- gallium phosphide (GaP), oxygen substituting for phosphorus, charge 0, spin 1/2, about C3v symmetry, nucleus: P with 4 Ga at 2.35 to 2.39 Å, 4.42 Å from the atom with the most spin, mean of 6 alike: HSE06 (remark: the isotropic part lacks core polarization) isotropic hfcc a(³¹P) 4.17 MHz, ³¹P anisotropic hyperfine coupling constant b (A∥ = a + 2b) 2.13 MHz
- zinc-blende InP (space group F-43m), interstitial P, charge +2, spin 1/2, about C3v symmetry, nucleus: P with 4 In at 2.56 to 2.57 Å, 3.19 Å from the atom with the most spin: HSE06 (remark: this charge is never the stable one; the isotropic part lacks core polarization) isotropic hfcc a(³¹P) 74.8 MHz, ³¹P anisotropic hyperfine coupling constant b (A∥ = a + 2b) 3.40 MHz
- alpha-quartz SiO2 (space group P3221), P on Si's site next to interstitial O, charge 0, spin 1/2, about C2 symmetry, nucleus: P with 5 O at 1.57 to 1.65 Å, part of the defect, 1.57 Å from the atom with the most spin: r2SCAN on HSE06 geometries (remark: the isotropic part lacks core polarization) isotropic hfcc a(³¹P) -101 MHz, ³¹P anisotropic hyperfine coupling constant b (A∥ = a + 2b) -1.37 MHz
- IGZO (InGaZnO4) (space group P2/m), phosphorus substituting for oxygen, Ga and Zn ordered in rows, charge +2, spin 1/2, on the O site with 2 Ga and 2 Zn at a mean 2.03 Å, about C1 symmetry, nucleus: P with 1 O at 1.61 Å, 1 Zn at 2.30 Å and 2 Ga at 2.32 Å, part of the defect and with the most spin: DD-PBE0 on HSE06 geometries (remark: this charge is never the stable one; the isotropic part lacks core polarization) isotropic hfcc a(³¹P) 105 MHz, ³¹P anisotropic hyperfine coupling constant b (A∥ = a + 2b) 209 MHz
- beta-silicon nitride (space group P63/m), complex formed by phosphorus substituting for silicon and oxygen in an interstitial position, charge 0, spin 1/2, about Cs symmetry, nucleus: P with 1 O at 1.49 Å and 3 N at 1.66 to 1.69 Å, part of the defect, 3.0 Å from the atom with the most spin: HSE06 (remark: the isotropic part lacks core polarization) isotropic hfcc a(³¹P) -0.92 MHz, ³¹P anisotropic hyperfine coupling constant b (A∥ = a + 2b) 0.87 MHz
- beta-gallium oxide, phosphorus substituting for oxygen, charge 0, spin 1/2, on the O site with 3 Ga at a mean 1.91 Å, about Cs symmetry, nucleus: P with 3 Ga at 2.20 to 2.28 Å, part of the defect and with the most spin: r2SCAN on HSE06 geometries (remark: this charge is never the stable one; the isotropic part lacks core polarization) isotropic hfcc a(³¹P) 446 MHz, ³¹P anisotropic hyperfine coupling constant b (A∥ = a + 2b) 241 MHz
- zinc blende SiGe, complex formed by phosphorus substituting for germanium and a silicon vacancy defect, an ordered alloy, charge -1, spin 1, about C3v symmetry, nucleus: P with 3 Si at 2.30 Å, part of the defect, 3.72 Å from the atom with the most spin: PBEsol on HSE06 geometries (remark: the ground state is unsure; the isotropic part lacks core polarization; in a test radical the isotropic part was over 25% off the all-electron value) isotropic hfcc a(³¹P) -7.13 MHz, ³¹P anisotropic hyperfine coupling constant b (A∥ = a + 2b) -0.46 MHz
- 4H-silicon carbide (space group P63mc), complex formed by phosphorus substituting for silicon and a silicon vacancy defect, 4H polytype, charge 0, spin 3/2, on the hexagonal site of Si and the quasi-cubic site of Si, about Cs symmetry, nucleus: P with 4 C at 1.75 to 1.84 Å, part of the defect, 4.91 Å from the atom with the most spin: DD-PBE0 on HSE06 geometries (remark: the isotropic part lacks core polarization) isotropic hfcc a(³¹P) -13.1 MHz, ³¹P anisotropic hyperfine coupling constant b (A∥ = a + 2b) -0.33 MHz
- wurtzite GaN (space group P63mc), P on N's site next to a vacancy of N, charge 0, spin 1/2, about Cs symmetry, nucleus: P with 4 Ga at 2.21 to 2.26 Å, part of the defect, 3.57 Å from the atom with the most spin: r2SCAN on HSE06 geometries (remark: the isotropic part lacks core polarization) isotropic hfcc a(³¹P) -21.4 MHz, ³¹P anisotropic hyperfine coupling constant b (A∥ = a + 2b) -1.48 MHz
- α-Al2O3 (space group R-3c), P on Al's site, charge +1, spin 1/2, about C3 symmetry, nucleus: P with 3 O at 1.64 Å, part of the defect and with the most spin: DD-PBE0 on HSE06 geometries (remark: this charge is never the stable one; the isotropic part lacks core polarization) isotropic hfcc a(³¹P) 6075 MHz, ³¹P anisotropic hyperfine coupling constant b (A∥ = a + 2b) 151 MHz
- aluminum nitride (AlN), phosphorus substituting for aluminum, charge +1, spin 1/2, about Cs symmetry, nucleus: P with 4 N at 1.75 to 1.84 Å, part of the defect and with the most spin: DD-PBE0 on HSE06 geometries (remark: this charge is never the stable one; the isotropic part lacks core polarization) isotropic hfcc a(³¹P) 1036 MHz, ³¹P anisotropic hyperfine coupling constant b (A∥ = a + 2b) 112 MHz